- CdZnZr4O [P-1]: HSE06 hybrid DFT calculated bandgap energy 0.0 eV
- ordered Sn0.25Ge0.75Se0.75Te0.25 [Pm], +2.4% biaxial strain in the (001) plane: r2SCAN meta-GGA calculated minimum vertical band gap 0.885 eV